Simulation summary

| compound | system | theory | lattice constant a [Å] | mean distance to the nearest neighbour [Å] | height between the outermost atoms [Å] | mean distance from Te to its 3 nearest neighbours [Å] |
|---|---|---|---|---|---|---|
| GaTe | sheet | PBE | 4.127 | 2.589 | 5.026 | 2.703 |